Simulation summary

pristine CoSi2(111) terminated by a complete Si–Co–Si triple layer, surface Co atom (bonded to 7 Si, and to Ti of the adsorbate; 0.5 Å below the adsorbate-free surface's top heavy atom) beside intact adsorbed TiI4, surface concentration Γ = 0.91 nm⁻² by PBEsol ΔSCF on r2SCAN+rVV10 geometries (remark: its lab check passed, but had no case like this; partly dissociated, with a bond stretched by over 18%; at best metastable, as a reacted form is lower) -> core-level Co 2p3/2 binding-energy shift (relative to the substrate's own line) 0.26 eV
bare Co(0001), surface Co atom (bonded to 9 Co, and to C of the adsorbate; level with the adsorbate-free surface's top heavy atom) beside intact adsorbed RuCp2, coverage 1.19 per nm² by r2SCAN ΔSCF on r2SCAN+rVV10 geometries (remark: its lab check passed, but had no case like this; partly dissociated, with a bond stretched by over 18%; at best metastable, as a reacted form is lower; about the mean of a spin-split line) -> core-level Co 2p3/2 binding-energy shift (relative to the substrate's own line) -0.11 eV, initial-state part of the Co 2p3/2 shift (relative to the substrate's own line) -0.08 eV, final-state (screening) part of the Co 2p3/2 shift (relative to the substrate's own line) -0.03 eV